[DD-PBE0 on HSE06 geometries] quartz-type germanium dioxide, F replacing O next to a H interstitial defect, charge +1, spin 1/2, about C1 symmetry, nucleus: Ge with 3 O at 1.76 to 1.94 Å, part of the defect and with the most spin (remark: this charge is never the stable one; the isotropic part lacks core polarization): isotropic ⁷³Ge hyperfine coupling a = -888 MHz, axial ⁷³Ge hyperfine coupling b (A∥ = a + 2b) = -17.8 MHz
[PBEsol on HSE06 geometries] germanium-I, S–vacancy pair, at the measured lattice, charge +1, spin 1/2, about Cs symmetry, nucleus: Ge with 3 Ge at 2.47 to 2.54 Å, 3.52 Å from the atom with the most spin, mean of 2 alike (remark: probably depends on the cell's size; sensitive to the k-mesh; the isotropic part lacks core polarization): isotropic ⁷³Ge hyperfine coupling a = -27.5 MHz, axial ⁷³Ge hyperfine coupling b (A∥ = a + 2b) = -1.73 MHz